DFT results

We ran optPBE-vdW on In2ZnAg2S5 (Cm, No. 8) (remark: doubtful: the gap is so narrow that the bands may be inverted) and found that its directionally averaged hole effective mass (harmonic mean) is 0.738 m0.
We ran hybrid DFT (HSE06) on a neutral vacancy on the Pt sublattice in GaPt2Mg (P4/mmm, No. 123) (32-atom cell) and found that its DOS near EF (about ±0.4 eV) is 0.225 states/eV per atom.
We ran DFT (PBEsol) on the (100) surface of CdHgZn3Se5 (Imm2) (6.2 Å film) and found that its mean nearest-neighbour distance is 2.458 Å, its slab thickness d between the centres of the outermost atoms is 4.644 Å and its shortest interatomic distance d_min is 2.403 Å.
We ran hybrid DFT (HSE06) on Ga4PAs2Sb (P-42m) and found that its theoretical widest band gap in the vicinity of the Fermi level is 0.860 eV and its theoretical HOMO-LUMO energy gap ΔEHL is 0.860 eV.
We ran DFT (PBEsol) on Au2Ni4Mn2N (I4/mmm, No. 139) (remark: not the ground state) and found that its unit-cell parameter a is 5.378 Å, its unit cell dimension c is 7.344 Å, its ρ is 11.77 g/cm^3, its mean nearest-neighbour distance is 2.090 Å and its average distance between each Ni atom and its closest neighbour is 1.935 Å.
We ran WC on Ag at the Cd position in tetragonal copper cadmium germanium selenide (1 in 5) (remark: doubtful: it includes the strain energy of another functional's geometry) and found that its substitutional energy is 0.89 eV.
We ran hybrid DFT (HSE06) on PdPt4Ti5 (110) (P4/mmm, No. 123) (5.9 Å film) and found that its E_vac − EF is 3.94 eV.
When SnIr2LaSb (P4/nmm, No. 129) is calculated with r2SCAN+SOC, the DOS near EF (about ±0.2 eV) is 0.539 states/eV per atom.